Task: estimate the HSE06 on r²SCAN geometries result for an O atom (bonded to 2 Ga and 2 Zn; to 1 Ga and 2 Zn without the defect; 2.93 Å from the defect) at an O vacancy (charge +2; the missing O was bonded to 2 Ga and 1 Zn; nearest metals Zn at 1.8 Å, Ga at 2.2 Å, Ga at 2.3 Å, Zn at 2.9 Å and Zn at 3.4 Å) in am-InGaZnO₄ (remark: such values missed their lab check; a learned potential made the glass).
Answer: ¹⁷O C_Q -2.76 MHz